DFT results

| compound | symmetry | case | functional | remark | result |
|---|---|---|---|---|---|
| monoclinic SnAu<sub>2</sub>SrBa | C2 | - | r²SCAN | - | density of states within about 0.4 eV of the Fermi level 0.329 states/eV per atom; energy of mixing from Ba2Au2Sn and Sr2Au2Sn in the Immm structure 10.54 meV/atom |
| tetragonal PtRuHfSi<sub>2</sub> | I-4m2 | - | HISS+SOC | - | density of states within about 0.2 eV of the Fermi level 0.267 states/eV per atom |
| orthorhombic CuGeO<sub>3</sub> | - | Sb<sub>Ge</sub>, with 12.5% antimony | LDA | not the ground state; doubtful | net spin moment of the cell 0.000 μB; largest spin moment on one atom 0.000 μB |
| triclinic ordered In<sub>0.25</sub>Al<sub>0.75</sub>P<sub>0.5</sub>As<sub>0.5</sub> | P1 | P<sub>Al</sub><sup>0</sup> (site 3 of 3), 32 atoms/cell | SG4 | - | theoretical widest gap near the Fermi level 0.339 eV; theoretical gap between filled and empty levels 0.339 eV |
| RhPtPd4 | C2/m | - | r²SCAN+SOC | - | density of states within about 0.4 eV of the Fermi level 1.674 states/eV per atom |
| tetragonal Pd<sub>3</sub>Ca<sub>4</sub>Sb<sub>8</sub> | P-4m2 | Cd<sub>Pd</sub> (site 2 of 3), 1 out of 6 | PBEsol | - | density of states within about 0.4 eV of the Fermi level 0.576 states/eV per atom |
| monoclinic Zn<sub>6</sub>SeTe<sub>5</sub> | Pm | - | r²SCAN+SOC | - | theoretical widest gap near the Fermi level 1.178 eV; theoretical gap between filled and empty levels 1.178 eV |
| tetragonal IrCuLaGe<sub>2</sub> | I-4m2 | Co<sub>Ir</sub>, 1 out of 5 | MACE-MPA-0 (machine-learned potential) | - | substitution energy 0.29 eV |
| monoclinic AgYS<sub>2</sub> | C2 | - | r²SCAN | - | formation energy -1.58 eV per atom |
| cubic ordered Na<sub>0.625</sub>Li<sub>0.375</sub> | Im-3m | - | PET-OMat-S (machine-learned potential) | - | energy of mixing from Na and Li in the Im-3m structure 48.01 meV/atom; Poisson's ratio (Hill average) 0.334 |
| orthorhombic Pt<sub>5</sub>Co(010) slab | Cmmm | slab thickness = 17.4 Å | r²SCAN+rVV10 | - | work function 5.52 eV |
| Pt3Pd7 | C2/m | (100) surface, 20.6 Å film | PBEsol | - | density of states within about 0.2 eV of the Fermi level 1.979 states/eV per atom |
| hexagonal Al<sub>5</sub>Rh<sub>2</sub> | P6<sub>3</sub>/mmc | Pt<sub>Rh</sub> (9-fold site), 1 out of 8 | PBEsol | - | density of states within about 0.4 eV of the Fermi level 0.225 states/eV per atom |
| cubic SnNiIn | F-43m | Co<sub>Ni</sub>, 1 out of 8 | HSE06 | - | density of states within about 0.4 eV of the Fermi level 0.313 states/eV per atom |
| tetragonal TaVO<sub>4</sub> | I4<sub>1</sub>md | Vac<sub>Ta</sub><sup>0</sup>, 36 atoms/cell | r²SCAN | - | net spin moment of the cell 7 μB; largest spin moment on one atom 1.595 μB |
| LaSc3Al8 | Cm | Ti substituting for Sc (next to 12 Al, 3 La and 1 Sc), 1 in 9 | rev-vdW-DF2 | - | density of states within about 0.4 eV of the Fermi level 0.594 states/eV per atom |
| Li2TlCl3 | Immm | (010) surface, 5.1 Å film | HSE06 | - | ionization energy 7.62 eV |
| Br6Cs2Ta(110) | #225 | 15.1 Å thin film | MACE-MPA-0 (machine-learned potential) | - | surface energy 0.08 J/m² |
| orthorhombic In<sub>2</sub>Pd<sub>5</sub>Ge(100) slab | Pbam | slab thickness = 5.6 Å | HSE06 | - | density of states within about 0.2 eV of the Fermi level 0.343 states/eV per atom |
| Ir2CuAl4 | R-3m | (10-11) surface, 10.8 Å film | LDA | - | density of states within about 0.2 eV of the Fermi level 0.387 states/eV per atom |
| triclinic ordered PtSn<sub>0.75</sub>Ge<sub>0.25</sub>Se | P1 | - | LDA | doubtful: it includes the strain energy of another functional's geometry | energy of mixing from PtSnSe and PtGeSe in the Pca21 structure 14.66 meV/atom |
| rhombohedral Cr<sub>3</sub>N<sub>2</sub> | R-3c | - | r²SCAN | - | formation energy -0.31 eV per atom |
| cubic Sr<sub>4</sub>As<sub>2</sub>Te | Fd-3m | - | PBEsol | - | bulk modulus 30 GPa |
| orthorhombic Zn<sub>4</sub>Pt<sub>3</sub>La<sub>2</sub>Mg | C222 | Hg<sub>Zn</sub> (site 1 of 3), 1 out of 12 | r²SCAN+SOC | doubtful: it includes the strain energy of another functional's geometry | substitution energy 0.49 eV |
| monoclinic Ir<sub>2</sub>Ba<sub>2</sub>BGe<sub>2</sub>(010) slab | C2/m | slab thickness = 10.7 Å | HSE06 | - | theoretical band gap 0.00 eV |
| monoclinic ThRb<sub>2</sub>Cl<sub>2</sub>I<sub>4</sub> | C2/m | V<sub>Rb</sub><sup>0</sup>, 36 atoms/cell | r²SCAN | - | largest shift of a host atom 0.246 Å |
| rhombohedral Cu<sub>2</sub>MgSe<sub>2</sub>(11-20) slab | R-3m | slab thickness = 15.7 Å | HSE06 | - | electron affinity 4.00 eV |
| Ni<sub>3</sub>IrSe<sub>8</sub> | - | nanosheet | BLYP | - | work function 4.97 eV |
| Zr3Fe2Cu | P4/mmm | (110) surface, 6.6 Å film | PBEsol | - | density of states within about 0.2 eV of the Fermi level 0.869 states/eV per atom |
| monoclinic NaOH | - | - | r²SCAN | - | lattice constant a 3.375 Å; lattice constant b 3.366 Å; lattice constant c 5.653 Å |
| trigonal Cu<sub>4</sub>Sr<sub>3</sub>As<sub>4</sub> | P-3m1 | La<sub>Sr</sub> (site 2 of 2), 1 out of 9 | LDA | doubtful: it includes the strain energy of another functional's geometry | substitution energy -0.69 eV |
| tetragonal Cu<sub>2</sub>PuSi<sub>2</sub>(100) slab | I4/mmm | slab thickness = 5.9 Å | PBEsol | not the ground state | work function 4.05 eV |